{"compound": "Mn3FeCo2Ni2", "space_group": "No. 21", "method": "PBEsol", "remark": "doubtful", "E_mix (ref. Mn2CoNi and Fe2CoNi, both I-4m2) [meV atom⁻¹]": 1.506, "νH": 0.235, "longitudinal wave velocity of the polycrystalline aggregate [km/s]": 6.367, "transverse sound velocity vt of the polycrystalline aggregate [km/s]": 3.748, "Debye temperature from elastic wave velocities [K]": 562.0}